Simulation summary

Task: estimate the LAK on r²SCAN geometries result for an O atom (bonded to 1 In, 1 Ga and 1 Zn at 1.86 to 2.29 Å) in amorphous In-Ga-Zn oxide (In:Ga:Zn = 2:1:1) (defect-free, quenched sample 7) (remark: such values missed their lab check; a learned potential made the glass).
Answer: electric quadrupole coupling constant C_Q of the O-17 nucleus 4.61 MHz

Q: What does RPBE + transition-state theory with r²SCAN vibrations give for Zr vacancy in ZrSi (Cmcm) (remark: the same calculation in r2SCAN missed its lab check on diffusion in compounds; a lower path may exist)?
A: The log₁₀ of the defect's own diffusivity parallel to c (cm²/s, not multiplied by defect concentration) at 300 °C is -28.9.

Q: What does r²SCAN+rVV10 give for a surface Ru atom (bonded to 2 H and 9 Ru; level with the adsorbate-free surface's top heavy atom; one of 3 alike) beside reacted SiMe3(NEt2) (turned into C7H20NSi (with H from the slab, with no bond to the surface)) on H/Ru(0001) (1 ML, fcc hollow) (coverage 0.99 per nm²) (remark: other products may be lower)?
A: The shortest Ru–H bond length is 1.88 Å, the distance from Ru to its farthest bonded H neighbor is 1.89 Å, the smallest bond length d(Ru–Ru) is 2.59 Å and the longest Ru–Ru bond length is 2.72 Å.

Q: What does r²SCAN+rVV10 give for vacancy-compensated Mn-doped Pca2₁ Hf0.5Zr0.5O2, Mn on 6.25% of cation sites and vacancies on 3.12% of O sites (stress-free, one quasi-random Hf15Zr15Mn2O62 cell)?
A: The mean static relative permittivity at constant strain is 22.6, the εaa(0) at fixed strain, a being the long axis is 19.7, the b-axis static k value at fixed strain is 23.3 and the static dielectric constant along the polar c axis at fixed strain is 24.9.

Q: What does ωB97M-V//ωB97X-D3(BJ) give for gaseous GeH2MeCl (name: chloro(methyl)germane) (remark: the ion is at best metastable)?
A: The Ge 4p character of the added electron's orbital in the geometry-optimised anion is 46 %, the Cl 3p character of the added electron's orbital in the geometry-optimised anion is 20 %, the Ge 4s character of the added electron's orbital in the geometry-optimised anion is 16 %, the H 1s character of the added electron's orbital in the geometry-optimised anion is 12 % and the r_rms (added-electron orbital, anion at its optimized geometry) is 2.1 Å.

Task: estimate the r²SCAN+rVV10//rev-vdW-DF2 result for the SiH3N(CH3)2* → SiH2N(CH3)2* + H* step on the Si-terminated IrSi(011) slab (axes b < a < c) (remark: not checked against measurements; a pose with a barely broken bond is lower).
Answer: surface reaction energy ΔE, each adsorbate in its own cell -1.81 eV

Task: estimate the rev-vdW-DF2//r²SCAN+rVV10 result for the reaction [C8H17S]* + Ru(EtCp)2 → EtCp* + [C8H17S]Ru(EtCp) (Ru(EtCp)2 = bis(ethylcyclopentadienyl)ruthenium) at a full inhibitor layer of 1-octanethiol (bound by OctSH → C8H17S* + ½ H2; 6.1 per nm²), less one molecule per cell, on bare Cu(111) (1.48 nm² cell) (remark: not checked against measurements).
Answer: overall reaction energy, separated reactants to separated products 3.36 eV

Task: estimate the ωB97M-V/C-PCM//B3LYP-D4 result for the splitting of the germanium–hydrogen bond of Ge(GeH3)2(SiH3)–H (a cluster mimicking SiGe) by the HF2⁻ anion in water (3 further explicit waters, etchant at 1 mol/L, direct path with no adduct) (remark: this method missed its lab check; ωB97M-V's barriers for Ge and SiGe are far above those from measured etch rates).
Answer: Gibbs free energy barrier at 25 °C (largest rise from the reactants or any preceding minimum) 141.5 kJ mol⁻¹ and log10 of the pseudo-first-order Eyring rate constant per bond in s⁻¹ at 25 °C and 1 mol/L etchant -12.0

Task: estimate the r²SCAN ΔSCF on r²SCAN+rVV10 geometries result for a surface Ir atom (bonded to 9 Ir, and to C of the adsorbate; 0.1 Å above the adsorbate-free surface's top heavy atom) beside the adsorbed product of the step InMe3 → InMe2* + Me* on adsorbate-free Ir (111) facet (coverage 0.98 per nm²) (remark: its lab check passed, but had no case like this; the product may have lower forms).
Answer: binding energy Eb of the iridium 4f7/2 level with respect to the Fermi energy after calibration to one experimental line 60.49 eV, Ir 4f7/2 BE shift from the substrate signal -0.32 eV, initial-state contribution to the Ir 4f7/2 core-level shift relative to the substrate peak -0.42 eV and final-state contribution to the Ir 4f7/2 core-level shift relative to the substrate peak 0.10 eV

Q: What does r²SCAN+rVV10//rev-vdW-DF2 give for Mo(CO)5 adsorbed on the silicon-terminated (112) face of tetragonal MoSi2 already covered with 2.4 chlorine atoms per square nanometer (1.65 nm² cell) (remark: the same calculation in rev-vdW-DF2 missed its lab check on clean surfaces)?
A: The formation energy relative to Mo(s), CH4(g), H2O(g) and H2(g) is 9.84 eV and the adsorption energy penalty vs. the clean surface (positive = weaker binding) is 0.15 eV.

Q: What does optB88-vdW//rev-vdW-DF2 give for the dissociation of adsorbed C2 into 2 C adatoms on Al/Co-terminated CoAl(110) (remark: the same calculation in rev-vdW-DF2 missed its lab check; the program warned about an electronic state; the saddle has no imaginary mode on a rigid slab; the surface itself rearranges)?
A: The activation energy from the adsorbed reactant is 1.28 eV.

Q: What does r²SCAN+rVV10 give for the reaction [C2H5S]* + Mo(CO)6 → [C2H5S]Mo(CO)5* + CO at a full inhibitor layer of ethanethiol (bound by EtSH + OH* → C2H5S* + H2O; 4.5 per nm²), less one molecule per cell, on amorphous Al2O3 surface with an OH density of 7.2 nm⁻² (1.11 nm² cell) (remark: one patch of a glass that a learned potential made; the slab has a lower form)?
A: The transition-state Bader charge of the reacting S atom is -0.80 e, the transition-state Bader charge of the reacting Mo atom is 1.43 e and the transition-state Bader charge of the reacting C atom is 1.14 e.

Q: What does RPBE//rev-vdW-DF2 give for Mo(CH2CHCH2)4 (g) + 12 O2 (g) = Mo (s) + 12 CO2 (g) + 10 H2 (g) (remark: this method missed its lab check, putting depositions too far uphill)?
A: The reaction energy from total electronic energies is -47.94 eV, the Gibbs free energy change at 200 °C for gaseous reactants and products each at 1 bar is -54.51 eV, the Gibbs free energy change at 300 °C for gaseous reactants and products each at 1 bar is -55.57 eV and the Gibbs free energy change at 400 °C for gaseous reactants and products each at 1 bar is -56.66 eV.

Task: estimate the r²SCAN with HSE06 band edges result for nitrogen incorporated on the fluorine sublattice (N_F) in rhombohedral yttrium oxyfluoride (#166) (remark: the host's gap may be too narrow).
Answer: (−/2−) defect level above the top of the valence band 3.26 eV and (−/2−) defect level below the bottom of the conduction band 3.38 eV

Q: What does DFT-PBEsol give for a 5-atom Ta cluster on Al(111) (lowest form found, unreacted with the surface) (remark: the same calculation in r2SCAN+rVV10 missed its lab check; a larger cell may hold a lower, longer shape; rests on an intact structure that is metastable against reacting with the surface)?
A: The binding energy per atom relative to isolated adatoms (positive = bound) is 1.94 eV, the adatom detachment energy (one atom, final state an isolated adatom) is 2.31 eV, the energy per atom above the bulk-metal reference is 1.90 eV and the binding energy per atom relative to free atoms (positive = bound) is 7.03 eV.

Q: What does LAK on r²SCAN geometries give for 4H-SiC (space group P6₃mc) in which In replaces 2.78% of the C atoms (1.3×10²¹ cm⁻³) (periodic array of neutral dopants, site beside 4 Si (hexagonal), at the undoped r2SCAN lattice, site symmetry 3m, no spin-orbit coupling) (remark: not checked against measurements; another form is close in energy, and other methods may prefer it)?
A: The calculated mean energy of the lowest minority-spin impurity band in the gap (above the valence band edge) is 1.38 eV, the calculated bottom of the lowest minority-spin impurity band in the gap (above the valence band edge) is 1.26 eV, the calculated top of the lowest minority-spin impurity band in the gap (above the valence band edge) is 1.44 eV, the occupied fraction of the lowest minority-spin defect band inside the band gap is 100 %, the share on In of the lowest minority-spin impurity band in the gap is 32 % and the lowest minority-spin in-gap IB weight on In's neighbors is 27 %.

Task: estimate the r²SCAN+rVV10 result for N(O) substitutional point defect at the 180° domain wall with (100) wall plane in FE orthorhombic Pca2_1 Hf0.5Zr0.5O2 (with the tetragonal pattern reversed and the polar layers in register, cations ordered in planes that alternate along c, charge -1, defect at (0.25, 0.75, 0.25) of the non-polar parent's cell, 3-fold O site, one defect per 51 Å² of wall) (remark: not checked against measurements; uncorrected for its images' field, which can attract the wall).
Answer: absolute value of the defect energy difference between the two domains 0.003 eV

Task: estimate the B2GP-PLYP-D3(BJ)//ωB97X-D3(BJ) result for the gas-phase ion-pair formation e⁻ + Al(OEt)2 → Al(OEt)⁺ + OEt⁻ + e⁻ (remark: not checked against measurements).
Answer: thermochemical reaction threshold ΔE(0 K) 9.67 eV

Task: estimate the rev-vdW-DF2//r²SCAN+rVV10 result for the etch step (*N)2(*NH)Si(OH) + HF(g) → (*N)2(*NH)SiF + H2O(g) (HF replacing OH) on β-Si3N4(0001) with NH2 and NH coverages of 6.0 and 6.0 nm⁻² (1.50 nm² cell) (remark: r2SCAN+rVV10 missed its lab check on barriers).
Answer: activation barrier relative to the adsorbed reactants 1.62 eV, transition-state energy relative to the separated reactants 0.93 eV and reverse activation energy relative to the adsorbed products 1.61 eV

Task: estimate the r²SCAN+rVV10 result for the reaction [C7H5O]* + Mo(CO)6 → [C7H5O]Mo(CO)5* + CO at a full inhibitor layer of benzaldehyde (bound by benzaldehyde → C7H5O* + ½ H2; 2.0 per nm²) on bare (110) face of tungsten (1.48 nm² cell).
Answer: reacting Mo-O distance at the transition state 2.94 Å and reacting Mo-C distance at the transition state 3.15 Å

Q: What does ωB97M-V/C-PCM//B3LYP-D4 give for the aqueous reaction HF + [Si(OH)3(OIn(OH)3)]⁻ → Si(OH)4 + [InF(OH)3]⁻ (undissociated molecules at 1 mol/L in pure water, no explicit solvent) (remark: checked against only a few measurements; continuum solvation is poor at so high a charge)?
A: The G(products) − G(reactants) at 25 °C is -27.0 kJ mol⁻¹.

Task: estimate the ωB97M-V/SMD//B3LYP-D4 result for aqueous-phase scission of the gallium–arsenic bond in Ga(OH)2(H2O)-AsH2 (a molecular model for GaAs) by HF (3 further explicit waters, etchant at 1 mol/L, a path on which the metal first binds the new group) (remark: this method missed its lab check; includes the metal's uptake of water; the metal may hold too few waters).
Answer: G_rel of the product complex (25 °C, reference: infinitely separated reactants) -11.9 kJ mol⁻¹

Q: What does transition-state theory on r²SCAN+rVV10 give for tricarbonyl(cycloheptatriene)molybdenum adsorbed on AlN(0001) with 3/4 ML NH2 and 1/4 ML NH3 on the top-layer Al atoms (1.00 nm² cell) (remark: not checked against measurements; the polar slab has an unscreened field)?
A: The molecular desorption activation energy from the local Arrhenius slope at 250 °C is 0.61 eV, the lg(A/s⁻¹) for desorption of the undissociated molecule, T = 250 °C is 17.7, the log10 of the first-order rate constant for molecular desorption in s⁻¹ at 150 °C is 10.4, the log10 of the first-order rate constant for molecular desorption in s⁻¹ at 250 °C is 11.8 and the log10 of the first-order rate constant for molecular desorption in s⁻¹ at 350 °C is 12.8.

Task: estimate the PBEsol + a Boltzmann size-effect model result for CaCu5-type YCu5 (averaged over orientations, single crystal with fully diffuse surfaces) (remark: not checked against measurements; its bulk resistivity comes from a calculation that missed its lab check).
Answer: thin-film resistivity at 295 K and 5 nm thickness 22.0 μΩ-cm, thin-film resistivity at 295 K and 10 nm thickness 16.6 μΩ-cm, thin-film resistivity at 295 K and 20 nm thickness 13.7 μΩ-cm and thin-film resistivity at 295 K and 50 nm thickness 12.0 μΩ-cm